DFT results

orthorhombic cesium lead chloride (Pnma) by r²SCAN+rVV10 => average frequency weighted by the Cs partial VDOS 47 1/cm, average frequency weighted by the Pb partial VDOS 70 1/cm, average frequency weighted by the Cl partial VDOS 113 1/cm